Computed values

r2SCAN predicts that CaPdO3 (space group Pnma, no. 62) has an n-type DOS effective mass of 2.9 m_0, an effective density of states in the conduction band at 300 K of 1.3e+20 cm⁻³, an energy offset of the second conduction band from the first of 0.00 eV, a hole mass of 2.5 m_0, a density of states effective mass of holes of 6.0 m_0 and a valence band effective density of states Nv at 300 K of 3.7e+20 cm⁻³.
r2SCAN+rVV10 gives CsCrTe2 (space group R3m, no. 160) an n-type DOS effective mass of 5.9 m_0, an effective density of states in the conduction band at 300 K of 3.6e+20 cm⁻³, an energy separation to the next conduction band of the same spin of 0.19 eV, a hole mass of 0.92 m_0, a density of states effective mass of holes of 2.1 m_0 and a valence band effective density of states Nv at 300 K of 7.6e+19 cm⁻³.